With DFT-r2SCAN, we obtain for La8Ir4Au (space group R-3m) a states at Fermi level with spin-orbit coupling of 0.84 per eV per atom.
With DFT-r2SCAN, we obtain for Tl2CdSr (space group Fm-3m) a states at Fermi level with spin-orbit coupling of 0.27 per eV per atom.
Calculations on TlSc2 (space group P6_3/mmc) with DFT-r2SCAN yield a states at Fermi level with spin-orbit coupling of 0.42 per eV per atom.
Calculations on Ir5Nb4Mg (space group P4/mmm) with DFT-r2SCAN yield a states at Fermi level with spin-orbit coupling of 0.76 per eV per atom and a cohesive energy with spin-orbit coupling of 6.46 eV/atom.
With DFT-r2SCAN, we obtain for V14WRu (space group Cmmm) a states at Fermi level with spin-orbit coupling of 1.23 per eV per atom and a cohesive energy with spin-orbit coupling of 5.01 eV/atom.
Calculations on G-phase Al16Co7Hf6 with DFT-r2SCAN yield a states at Fermi level with spin-orbit coupling of 0.57 per eV per atom and a cohesive energy with spin-orbit coupling of 4.88 eV/atom.
Calculations on Pu2HgCsCl8 (space group P2/m) with r2SCAN+rVV10 yield a states at Fermi level with spin-orbit coupling of 0.90 per eV per atom.
With r2SCAN+rVV10, we obtain for BiCa2Sb2 (space group P4/mbm) a states at Fermi level with spin-orbit coupling of 0.54 per eV per atom.
Calculations on Ca2Cu2Au (space group C2/m) with DFT-r2SCAN yield a states at Fermi level with spin-orbit coupling of 0.42 per eV per atom.
Calculations on AlCoTa (space group Cmcm) with DFT-r2SCAN yield a states at Fermi level with spin-orbit coupling of 0.41 per eV per atom and a cohesive energy with spin-orbit coupling of 5.57 eV/atom.
With DFT-r2SCAN, we obtain for ZnPt4Mn3 (space group Pmmm) a states at Fermi level with spin-orbit coupling of 0.17 per eV per atom and a cohesive energy with spin-orbit coupling of 4.66 eV/atom.
With DFT-r2SCAN, we obtain for Au6ZrSc (space group Pmm2) a states at Fermi level with spin-orbit coupling of 0.38 per eV per atom.
Calculations on ZnPtBaGe2 (space group I-4m2) with DFT-r2SCAN yield a states at Fermi level with spin-orbit coupling of 0.39 per eV per atom.
With DFT-r2SCAN, we obtain for NbTa4B6 (space group Cmmm) a states at Fermi level with spin-orbit coupling of 0.23 per eV per atom and a cohesive energy with spin-orbit coupling of 7.55 eV/atom.
Calculations on Ir2YGe2 (space group I4/mmm) with DFT-r2SCAN yield a states at Fermi level with spin-orbit coupling of 0.34 per eV per atom.
With DFT-r2SCAN, we obtain for Sc2Ir2Ga3Al (space group Cm) a states at Fermi level with spin-orbit coupling of 0.55 per eV per atom.